First-principles data

| compound | symmetry | case | theory | remark | result |
|---|---|---|---|---|---|
| AgAuH<sub>6</sub>Rb<sub>2</sub> | I4/mmm | - | HSE06 | - | theoretical max. energy gap near E<sub>F</sub> 3.119 eV; theoretical energy of the lowest unoccupied state relative to the highest occupied state 3.119 eV |
| Hf<sub>5</sub>N<sub>6</sub>Sc | C2/m | V<sub>N</sub><sup>×</sup> center (site 2 of 2), supercell of 36 atoms | PBEsol | - | N(E) within ~0.4 eV of E<sub>F</sub> 0.294 states/eV per atom |
| ilmenite CdSnO3 | R-3 | Ir substituting for Cd, 1 in 8 | r2SCAN | - | cell length a 5.488 Å; cell length c 14.82 Å; mean distance between the dopant and its 6 nearest neighbours 2.135 Å; per-atom volume change ΔV/V<sub>0</sub> -0.872 % |
| Ga<sub>4</sub>In<sub>4</sub>Mg | I4/mmm | - | PET-OMat-S (machine-learned potential) | doubtful: it relaxed to a cell whose proportions differ from the given one's by over 8% | volume 23 Å³/atom |
| AlInPd<sub>2</sub> | - | (110) slab, ≈9 Å thick, Al → Zn substitution at the outermost Al sites | WC | - | theoretical band-gap energy 0.0 eV |
| CoAl6Ge2 | P31m | neutral Al vacancy (10-fold site), 27-atom cell | vdW-DF2 | - | N(E) within ~0.4 eV of E<sub>F</sub> 0.317 states/eV per atom |
| Pb4SnSSe4 | R3m | (11-20) surface, 6.4 Å film | rev-vdW-DF2 | - | electron affinity (EA) 4.1 eV |
| Al<sub>3</sub>Co<sub>2</sub>Ti | P4/mmm | Pb<sub>Al</sub> center (8-fold site), sublattice concentration 1/12 | PBEsol | - | N(E) within ~0.4 eV of E<sub>F</sub> 0.687 states/eV per atom |
| Al<sub>3</sub>BNP<sub>3</sub> | Cm | (010) face, 8.7 Å thick film | HSE12 | - | ionization potential (IP) 5.8 eV |
| Ba<sub>2</sub>O<sub>7</sub>Si<sub>2</sub>Zn | C2/c | H<sub>O</sub> center (site 4 of 4), sublattice concentration 1/14 | HSE06 | - | theoretical max. energy gap near E<sub>F</sub> 3.824 eV; theoretical energy of the lowest unoccupied state relative to the highest occupied state 1.602 eV; total magnetization of the cell 1 μ_B; largest atomic spin magnetic moment 0.109 μ_B |
| BeS<sub>2</sub>Zn | Cm | (010) face, 9.0 Å thick film | r2SCAN+D4 | - | electron affinity (EA) 3.3 eV |
| La2Rh4Ge3Si | P-4m2 | Au substituting for Rh (site 1 of 3), 1 in 16 | r2SCAN+D3(BJ)-ATM | - | ΔE<sub>sub</sub> 1.1 eV |
| Pt4PdNi5 | P4/mmm | - | r2SCAN | - | cell length a 2.710 Å; cell length c 17.80 Å; mass per unit volume 14.99 g/cm^3; mean nearest-neighbour (NN) spacing 2.612 Å; minimum atomic pair distance r<sub>min</sub> 2.604 Å |
| Cu<sub>2</sub>MgMnS<sub>4</sub> | I-42m | (100) face, 5.3 Å thick film | r2SCAN | - | workfunction 5.4 eV |
| CdHg2S3 | Cmc21 | (100) surface, 12.4 Å film | HSE06 | - | theoretical smallest direct gap 1.946 eV |
| Ta4Pt4SiGe3 | Pm | - | r2SCAN | - | mass per unit volume 15.37 g/cm^3; mean nearest-neighbour (NN) spacing 2.500 Å; cell length a 6.511 Å; b-axis length 3.838 Å; cell length c 7.566 Å; lattice angle β of the conventional cell 90.43 degrees |